Simulation summary

With DFT-r2SCAN, we obtain for LuSeCl (P21/m) a V/N of 25.1 Å^3/atom.